## AlGa3N2As2 (space group #6), +2% biaxial strain in the (001) plane
vdW-DF-cx results
calculated band gap: 0.00 eV

## CoMnV6 (space group #65), at 2.5 GPa
HISS results
calculated band gap: 0.00 eV

## Au4NbMg3 (space group #123)
PBEsol+SOC results
calculated band gap: 0.00 eV

## CuHg2GaSe4 (space group Aem2)
HSE06 hybrid DFT results
calculated band gap: 0.35 eV

## InSiO3 (space group #162), -1% uniaxial strain along [1-100]
evGW0@r2SCAN results
calculated band gap: 4.41 eV

## Ga3In2P4Sb (space group #8)
HSE06 hybrid DFT results
calculated band gap: 1.46 eV

## tellurium(IV) oxide (space group #15), +3% shear strain between [100] and [010]
HSE06+D3 results
calculated band gap: 3.85 eV
measured: unstrained TeO2 (α, P41212): optical gap 3.75 eV

## Ge4SeTe3 (space group Pm), at 4 GPa
GGA-PBEsol results
remark: doubtful: the gap is so narrow that the bands may be crossed or inverted
calculated band gap: 0.06 eV

## Ga7P5Sb2 (space group #160), on the lattice of In7P5Sb2
GGA-PBEsol results
calculated band gap: 0.00 eV

## GaTlLi2Se4 (space group #40)
HSE06 hybrid DFT results
calculated band gap: 0.86 eV

## Cu3FeZr4 (space group #47)
PBEsol+DMFT results
calculated band gap: 0.00 eV

## Al4NiRu2 (space group #166)
LAK results
calculated band gap: 0.00 eV